Computed values

formula; space group; case; method; remark; result
orthorhombic Ag3 Sn1; Pmmn, #59; D0ₐ-type (b < c < a), shear on the (010) plane in the [001] direction, all other stresses relaxed to zero; DFT (r2SCAN); -; "energy increase ΔE relative to the unsheared crystal at 12.2% shear strain 21.3 meV atom⁻¹; energy increase ΔE relative to the unsheared crystal at 14% shear strain 25.8 meV atom⁻¹"
hexagonal Co; P6₃/mmc, #194; under equibiaxial tensile strain in the (101̄0) plane, relaxed along the normal; DFT (PBEsol); -; "ΔV/V_0 at 0.8% biaxial strain 1.0 %; ΔV/V_0 at 2% biaxial strain 2.5 %; ΔV/V_0 at 4% biaxial strain 5.0 %; ΔV/V_0 at 6% biaxial strain 7.6 %"
amorphous In-Ga-Zn oxide (In:Ga:Zn = 1:3:6); -; "In atom (with a share of the trapped electrons; neighbours O at 2.07, 2.18, 2.27 and 2.44 Å; nearest metal Ga at 2.59 Å; 2.16 Å from the defect) at an O vacancy holding one H (charge -1; as H on metal; the missing O was bonded to 1 In, 1 Ga and 2 Zn; nearest metals Zn at 1.9 Å, Zn at 2.0 Å, Ga at 2.0 Å, In at 2.2 Å and Zn at 2.8 Å)"; HSE06 ΔSCF on r2SCAN geometries; "not checked against measurements; a learned potential made the glass; it may ionize in a larger cell; metals trap two of the electrons, and in HSE06 such forms are almost never as stable as charge +1; without the cell's charged background, about 0.2 eV higher per unit of positive charge"; ΔE_B(In 3d) with respect to the pristine-film In average -0.75 eV
solid C6H14S2Te (SMILES CC(C)S[Te]SC(C)C); -; P1̄ molecular crystal with 2 formula units in the primitive unit cell; PBE0-D4//rev-vdW-DF2; "the same calculation in rev-vdW-DF2 missed its lab check on differences between like compounds; melting and decomposition are ignored"; "log10(p_vap/Pa) at 25 °C 0.2; log10(p_vap/Pa) at 75 °C 2.5; log10(p_vap/Pa) at 125 °C 4.3; log10(p_vap/Pa) at 175 °C 5.6; sublimation temperature at 1 Torr vapor pressure 338 K"
monoclinic HfO₂; P2₁/c, #14; complex formed by a vacant oxygen site and a sulfur dopant on an oxygen site (Va(O)–S(O)), O sites: CN = 3 to Hf, d_avg = 2.08 Å, and CN = 3 to Hf, d_avg = 2.08 Å, M = 1 μB (q = +1), 0 μB (q = 0), metastable at q = 0; DD-r2SCAN; such barriers missed their lab check, and real ones can be far lower; "classical e⁻ capture barrier (CCD curve crossing, q_initial = +1) 0.17 eV; Marcus activation energy for electron capture by the defect in charge state +1 0.12 eV"
initially unpassivated InP(110) with iodine adsorbed to an areal density of 8.2 atoms/nm²; -; reaction 1/2 I2(g) → I(surface), A = 1.47 nm² per surface cell; RPBE//r2SCAN+rVV10; "r2SCAN+rVV10 missed its lab check on metals; a rebuilt layer, which a real surface needn't reach"; "mean ΔE_rxn from zero up to this coverage -0.68 eV; avg. reaction energy, initial coverage 5.4 nm⁻², final coverage as stated -0.33 eV"
unsupported (100) nanosheet comprising 6 cationic layers of c-ZrO₂ (Fm-3m); -; with 1 adsorbed H₂O per face in a 26 Å² surface unit cell; r2SCAN on r2SCAN+rVV10 geometries; "not checked against measurements; the film left that phase as it relaxed, and what it became depends on the search; sensitive to the arrangement of H"; magnitude of the vacuum-level step across the film 0.00 eV
ZB GaN containing 12.5% calcium and 12.5% tin (cation basis); -; zero external stress, random alloy modelled by one Ga₃₆Ca₆Sn₆N₄₈ SQS; DFT (LDA); not checked against measurements; energy referenced to the wurtzite polymorph 12.9 meV per formula unit
amorphous In₂O₃ (a-In₂O₃); -; "In atom (bonded to 5 O; to 6 O without the defect; 3.89 Å from the defect) at interstitial H (charge -1; as a hydroxyl; nearest metals In at 2.5 Å, In at 2.6 Å, In at 2.6 Å, In at 2.7 Å and In at 3.0 Å)"; LAK on r2SCAN geometries; "such values missed their lab check, which had only other elements; a learned potential made the glass; it may ionize in a larger cell; metals trap two of the electrons, and in HSE06 such forms are almost never as stable as charge +1; includes a lasting rearrangement of the glass"; ¹¹⁵In quadrupolar coupling constant C_Q 192 MHz
surface-hydroxylated anatase TiO₂(001) (4.7 OH_t/nm²); -; "surface O atom (bonded to Ti, and to Ta of the adsorbate; accepting an H bond from O; 0.3 Å above the adsorbate-free surface's top heavy atom) beside reacted Ta(NMe2)5 (turned into C10H31N5Ta (with H from the slab, on O)), areal coverage of 0.78 per square nanometer"; r2SCAN ΔSCF on r2SCAN+rVV10 geometries; "its lab check passed, but had no case like this; the real surface's full reconstruction is left out; other products may be lower"; "BE(O 1s) relative to E_vac of the surface prior to adsorption (single-line experimental calibration) 535.29 eV; ΔE_B(O 1s) relative to the substrate line -0.36 eV; O 1s initial-state shift vs. the substrate line -0.51 eV; O 1s final-state shift vs. the substrate line 0.15 eV"
Tb-doped monoclinic HfO₂ (P21/c) with Tb on 18.8% of cation sites and charge-compensating vacancies on 4.69% of O sites; -; zero external stress, random alloy modelled by one Hf₂₆Tb₆O₆₁ SQS; hybrid DFT (HSE06); -; "mean static dielectric constant at fixed strain 16.7; minimum principal static dielectric constant (clamped, constant strain) 14.9; middle principal static relative permittivity at fixed strain 17.1; maximum principal value of the clamped static dielectric tensor (constant strain) 18.0"
the reaction Ru(cymene)(tmm)* → Ru(tmm)* + cymene* on Ru(0001) precovered with 1.9 tmm per nm²; -; 1.59 nm² cell, cymene: p-cymene, tmm: trimethylenemethane; RPBE//rev-vdW-DF2; "DFT didn't follow the whole path; it binds differently on the clean surface; the clean surface's value is doubtful"; transition-state energy relative to that on the clean surface, both referenced to the gas phase 0.84 eV
the aqueous cleavage of the Si-H bond of Si(OSiH3)2(SiH3)-H (a cluster model of silicon's native oxide) by HF2⁻ with NH4⁺; -; 3 further explicit waters, etchant at 1 mol/L, its parts already together, associative path; LC-ωPBE-D3(BJ)/SMD//B3LYP-D4; this method missed its lab check; "G_rel of the reactant complex (RC) at 25 °C, with the infinitely separated reactants set to zero 34.7 kJ/mol; ΔG of TS1 for Si-F bond formation at 25 °C with respect to the separate reactants 53.1 kJ/mol; free energy ΔG of the reaction intermediate referenced to infinitely separated reactants (adduct, 25 °C) 38.4 kJ/mol; relative Gibbs energy of TS2 (Si-H cleavage and H transfer, 25 °C, separated reactants = 0) 66.4 kJ/mol; G(product complex) − G(separated reactants) at 25 °C -79.9 kJ/mol"
one-electron reduction of aqueous [Cu(C₃H₄N₂)₃(H₂O)₂]²⁺ to [Cu(C₃H₄N₂)₃]⁺ and 2 H₂O; -; ligand, in any protonation state: imidazole; PBE0-D3(BJ)/SMD//B3LYP-D4 with 12 explicit outer waters; the method's mean absolute error on like measurements is 0.19 V; E° vs SHE 0.21 V
gas-phase dissociative electron attachment e⁻ + Pt(CO)2(NCMe) → Pt(CO)2⁻ + MeCN; -; NCMe: acetonitrile; PBE0-D3(BJ)//ωB97X-D3(BJ); not checked against measurements; 0 K thermochemical threshold energy -0.52 eV
a-InGaZnO (In:Ga:Zn = 1:2:1); -; Zn atom (bonded to 4 O at 1.91 to 2.03 Å), quenched structure 6, no defects; r2SCAN with semicore states; "such values missed their lab check; a learned potential made the glass"; ⁶⁷Zn quadrupole coupling constant (C_Q) 13.9 MHz
initially bare 4H-SiC(11-20), after adsorbing 14.9 H per nm²; -; removal of one surface atom as SiH4(g), 1.07 nm² cell; RPBE//r2SCAN+rVV10; "not checked against measurements; an upper bound"; removal energy at the easiest site found, with any ligands taken from the surface 6.11 eV
alpha-quartz SiO₂; -; complex formed by a hydrogen interstitial defect and a germanium dopant on a silicon site (Hᵢ–Ge(Si)), lowest-energy configuration for each charge state; DFT (r2SCAN); not checked against measurements; "lowest eigenvalue of the elastic dipole tensor in charge state +1, with the Fermi level at the VBM (positive for lattice expansion) -1.4 eV; intermediate principal component of the defect elastic dipole in charge state +1, Fermi energy at the valence-band maximum, positive for a defect that expands the host 0.9 eV; largest elastic dipole eigenvalue at charge +1, Fermi energy at the valence-band maximum (positive if the lattice expands) 1.5 eV"
H/Si(100)-(2×1) (1 ML, one H per dimer atom); -; "C atom (in C5H7NiO2; bonded to H and 2 C) of the adsorbed product of the step Si-H* + Ni(acac)2 → Si-Ni(acac)* + Hacac, areal coverage of 0.85 per square nanometer"; PBEsol ΔSCF on r2SCAN+rVV10 geometries; "its lab check passed, but had no case like this; the product may have lower forms"; BE(C 1s) relative to E_vac of the surface prior to adsorption (single-line experimental calibration) 288.47 eV
beta-Si₃N₄; P6₃/m, #176; complex formed by an oxygen dopant on a nitrogen site and a boron dopant on a silicon site (O(N)–B(Si)), at the N site with 3 Si neighbors (average distance 1.73 Å), spin moment 0 μB in the 0 charge state and 1 μB in the -1 charge state; DD-r2SCAN; "one charge is never the lowest (negative U); such values missed their lab check"; "vertical excitation energy from the defect level to the CBM, initial charge state -1 2.43 eV; E_em^vert (h⁺ capture, initial q = -1) 4.52 eV"
amorphous In-Ga-Zn oxide (In:Ga:Zn = 2:3:1); -; "Ga atom (neighbours O at 1.80, 1.85 and 1.93 Å; nearest metal In at 2.99 Å; 1.68 Å from the defect) with the most spin in its sphere at an O vacancy with one H 2.3 Å away (charge 0; as H on metal; the missing O was bonded to 2 In and 1 Ga; the metals nearest to the vacant site are Ga at 1.7 Å, In at 1.8 Å, In at 2.5 Å, Ga at 2.9 Å and Zn at 3.1 Å)"; HSE06 on r2SCAN geometries; "a learned potential made the glass; this form is never the stable one in HSE06"; "spin-up minus spin-down s-electron count in the atomic PAW sphere 0.046 electrons; p component of the local spin magnetization in the PAW sphere 0.062 electrons; local d spin magnetization in the PAW sphere 0.010 electrons"
zincblende ZnS; -; complex formed by a hydrogen interstitial defect and a vacant sulfur site (Hᵢ–Va(S)), charge +1, atom: S with 4 Zn at 2.25 to 2.37 Å, 3.8 Å from the defect; HSE06 ΔSCF on r2SCAN geometries; such values missed their lab check, which had only other elements; S 2p core-level binding energy shift from the defect-free crystal 0.58 eV
cubic Ta; Im3̄m, #229; freestanding NW (wire axis ∥ [111], D = 1.97 nm), 48 atoms per period; PBEsol on rescaled r2SCAN geometries; -; g(E_F), electronic density of states per atom at the Fermi level 1.17 states/(eV atom)
Ga1 P1; -; complex formed by a vacant gallium site and a tellurium dopant on a phosphorus site (Va(Ga)–Te(P)), charge +1, spin 3/2, about C3v symmetry, nucleus: P with 3 Ga at 2.35 to 2.37 Å, with the most spin, mean of 3 alike; r2SCAN on HSE06 geometries; the ground state is unsure; integrated spin magnetization in the atom's Voronoi volume 0.613 electrons